First-principles data

r²SCAN+rVV10 run on clean AlN(11-20), neutral Ca atom on Al's site, 1.07 nm² cell (remark: includes a rearrangement of the surface) finished: mean length of the Ca atom's bonds to the host (in the top atomic layer) = 2.42 Å, mean length of the Ca atom's bonds to the host (in the second atomic layer) = 2.41 Å, mean length of the Ca atom's bonds to the host (in the third atomic layer) = 2.35 Å, mean length of the Ca atom's bonds to the host (in the fourth atomic layer) = 2.35 Å